Simulation summary

BaSr5Ga6 (Cm) / HSE06 (remark: doubtful: it includes the strain energy of another functional's geometry) / excess enthalpy over a mechanical mixture of R-3m BaGa and R-3m SrGa 1.073 meV per atom